{"compound": "Hf4Ni4Si7", "space_group": "I4/mmm, no. 139", "method": "r2SCAN", "calculated band gap [eV]": 0.00}
{"compound": "Sc2MnSnC", "space_group": "P4/mmm", "method": "r2SCAN", "calculated band gap [eV]": 0.00}
{"compound": "Pt2AuSn6", "space_group": "P-31m, no. 162", "method": "r2SCAN", "calculated band gap [eV]": 0.00}
{"compound": "MnTe3", "space_group": "P21/c, no. 14", "method": "HSE06", "calculated band gap [eV]": 0.00}